Calculated properties

When hexagonal TaTiCo$_6$ (space group P$\bar{6}$m2) is calculated with EAM (force field) (remark: without LO-TO splitting), the top zone-centre optical mode is 330 cm⁻¹.
We ran DFT-LDA on tetragonal GaAlN$_2$ (space group P4/mmm) (remark: without LO-TO splitting) and found that its top zone-centre optical mode is 676 cm⁻¹.
When tetragonal HfNbC$_2$ (space group P4/mmm) is calculated with DFT (PBEsol) (remark: without LO-TO splitting), the top zone-centre optical mode is 627 cm⁻¹.
We ran DFT (PBEsol) on cubic MgAgP (space group F$\bar{4}$3m) (remark: without LO-TO splitting) and found that its top zone-centre optical mode is 227 cm⁻¹.
When rhombohedral MoSeTe (space group R3m) is calculated with PET-OMat-S+D3(BJ) (machine-learned potential) (remark: without LO-TO splitting), the top zone-centre optical mode is 321 cm⁻¹.
When NbCo2Al (space group P4/mmm) (on the lattice of NbRu2Al) is calculated with DFT-LDA (remark: without LO-TO splitting), the top zone-centre optical mode is 287 cm⁻¹.
When rock-salt ScSb is calculated with DFT (PBEsol) (remark: without LO-TO splitting), the top zone-centre optical mode is 221 cm⁻¹.
When cubic perovskite CsCaCl$_3$ (space group Pm$\bar{3}$m) is calculated with DFT (PBEsol) (remark: without LO-TO splitting), the top zone-centre optical mode is 267 cm⁻¹.
We ran PET-OMat-S (machine-learned potential) on fluorite-type SrCl$_2$ (+3% biaxial strain in the (001) plane) (remark: without LO-TO splitting) and found that its top zone-centre optical mode is 175 cm⁻¹.
We ran DFT (PBEsol) on cassiterite (SnO$_2$) (at 3 GPa) (remark: without LO-TO splitting) and found that its top zone-centre optical mode is 752 cm⁻¹. In experiments on SnO2 (rutile, P42/mnm) at ambient pressure, the highest zone-centre phonon is 782 cm⁻¹ (single crystal, B2g).
We ran DFT (PBEsol) on CdZn (space group Fd-3m) (remark: without LO-TO splitting) and found that its top zone-centre optical mode is 121 cm⁻¹.
We ran EAM (force field) on B2 MgAu (space group Pm$\bar{3}$m) (-2.4% uniaxial strain along [001], other dimensions held) (remark: without LO-TO splitting) and found that its top zone-centre optical mode is 271 cm⁻¹.
When trigonal IrCuAl (space group P3m1) is calculated with DFT (PBEsol) (remark: without LO-TO splitting), the top zone-centre optical mode is 369 cm⁻¹.
When rhombohedral TaWMoC$_2$ (space group R3m) is calculated with DFT (PBEsol) (remark: without LO-TO splitting), the top zone-centre optical mode is 666 cm⁻¹.
When purple plague (AuAl$_2$) is calculated with PET-OMAD-S (machine-learned potential) (remark: without LO-TO splitting), the top zone-centre optical mode is 260 cm⁻¹.
When trigonal MgBe$_2$N$_2$ (space group P$\bar{3}$m1) (at 1.5 GPa) is calculated with DFT (PBEsol) (remark: without LO-TO splitting), the top zone-centre optical mode is 800 cm⁻¹.